{"formula": "chalcopyrite silver aluminium selenide", "sg": "I-42d", "case": "substitutional Pb on the Ag site (PbAg), on 1 of 10 sublattice sites", "xc": "PBEsol", "substitution energy E_sub [eV]": 1.4}
{"formula": "LaPdGa2Al4", "sg": "P4/mmm", "case": "substitutional Au on the Pd site (AuPd), on 1 of 4 sublattice sites", "xc": "r²SCAN", "substitution energy E_sub [eV]": 0.9}
{"formula": "Ag3Ga2AlSe6", "sg": "I-4", "case": "Sn substituting for Ga (site 2 of 3), 1 in 4", "xc": "r²SCAN", "substitution energy E_sub [eV]": 1.5}
{"formula": "MgScZr2C", "sg": "P4/mmm", "case": "substitutional O on the C site (OC), on 1 of 6 sublattice sites", "xc": "PBEsol", "substitution energy E_sub [eV]": -4.5}
{"formula": "Mg3Zn4O7", "sg": "C2", "case": "substitutional N on the O site (NO) (site 3 of 4), on 1 of 14 sublattice sites", "xc": "SevenNet-l3i5 (machine-learned potential)", "substitution energy E_sub [eV]": 4.9}
{"formula": "ScZrTi2P2", "sg": "I4mm", "case": "substitutional As on the P site (AsP) (next to 4 Sc, 4 Ti and 1 Zr), on 1 of 10 sublattice sites", "xc": "MACE-MPA-0 (machine-learned potential)", "substitution energy E_sub [eV]": 0.4}
{"formula": "Ga4N2AsSb", "sg": "P-4m2", "case": "substitutional P on the Sb site (PSb), on 1 of 4 sublattice sites", "xc": "r²SCAN+SOC", "remark": "doubtful", "substitution energy E_sub [eV]": -1.3}
{"formula": "Pt7In", "sg": "Fm-3m", "case": "Sn substituting for In, 1 in 4", "xc": "r²SCAN+SOC", "remark": "doubtful: it includes the strain energy of another functional's geometry", "substitution energy E_sub [eV]": 0.3}
{"formula": "Mn2RhGa", "sg": "F-43m", "case": "substitutional Ge on the Ga site (GeGa), on 1 of 8 sublattice sites", "xc": "PBEsol", "remark": "not the ground state; doubtful", "substitution energy E_sub [eV]": -5.2}
{"formula": "MgTl2CoF6", "sg": "Fm-3m", "case": "substitutional Pb on the Tl site (PbTl), on 1 of 6 sublattice sites", "xc": "PBEsol", "substitution energy E_sub [eV]": 0.0}
{"formula": "Fe2GaSi", "sg": "P4/mmm", "case": "substitutional Al on the Fe site (AlFe), on 1 of 16 sublattice sites", "xc": "BEEF-vdW", "remark": "doubtful: it includes the strain energy of another functional's geometry", "substitution energy E_sub [eV]": 1.0}
{"formula": "La5Pb3S", "sg": "P6_3/mcm", "case": "substitutional Bi on the Pb site (BiPb), on 1 of 12 sublattice sites", "xc": "HSE06", "substitution energy E_sub [eV]": -0.7}
{"formula": "Rb2CrH5", "sg": "P4/mmm", "case": "substitutional Co on the Cr site (CoCr), on 1 of 4 sublattice sites", "xc": "HSE06", "remark": "not the ground state", "substitution energy E_sub [eV]": 0.2}
{"formula": "Al4Hf2ZrC6", "sg": "R-3m", "case": "substitutional Ga on the Al site (GaAl) (site 1 of 2), on 1 of 16 sublattice sites", "xc": "r²SCAN+SOC", "remark": "doubtful: it includes the strain energy of another functional's geometry", "substitution energy E_sub [eV]": 1.1}
{"formula": "chalcopyrite zinc tin arsenide", "case": "substitutional Co on the Zn site (CoZn), on 1 of 10 sublattice sites", "xc": "HSE06", "remark": "doubtful: it includes the strain energy of another functional's geometry", "substitution energy E_sub [eV]": 0.3}
{"formula": "Sr3Pt", "sg": "P312", "case": "substitutional K on the Sr site (KSr), on 1 of 18 sublattice sites", "xc": "PBEsol", "substitution energy E_sub [eV]": 1.0}